Calculated properties

crystal & space group & theory & non-dissociative N2 adsorption energy for structures optimised and evaluated with a machine-learning interatomic potential [eV] \\
\hline
ScNi4Cu(10-10) slab & P-6m2, No. 187 & PET-MAD & -1.55 \\